DFT results

At the Stillinger-Weber (force field) level, Cd2HgS3 (space group I-4m2) (+1% biaxial strain in the (001) plane) shows an energy relative to the unstrained cell of 1.619 meV/atom and a mean in-plane stress, positive in tension of 1.027 GPa.